Computed values

| compound | symmetry | system | theory | result |
|---|---|---|---|---|
| 4H-SiC | - | As substituting for Si complexed with a N interstitial defect, 4H polytype, charge +1, spin 1/2, on the quasi-cubic site of Si, about C1 symmetry, nucleus: C with 1 N at 1.35 Å, 1 Si at 1.80 Å and 1 As at 1.84 Å, with the most spin | HSE06 | isotropic HFCC for ¹³C 76.3 MHz; anisotropic ¹³C HFC A_aniso (A∥ = A_iso + 2A_aniso) 66.0 MHz; spin density integrated over the atom's Voronoi cell 0.670 electrons; PAW-sphere s spin population of the atom 0.023 electrons; atomic p spin population ρp (PAW sphere) 0.358 electrons |
| C | Fd-3m | vacancy of C next to interstitial H, charge -1, spin 1, about C3v symmetry, nucleus: C with 4 C at 1.53 to 1.54 Å, 2.43 Å from the atom with the most spin, mean of 3 alike | PBEsol on HSE06 geometries | isotropic HFCC for ¹³C 12.7 MHz; anisotropic ¹³C HFC A_aniso (A∥ = A_iso + 2A_aniso) 1.83 MHz; spin density integrated over the atom's Voronoi cell 0.028 electrons |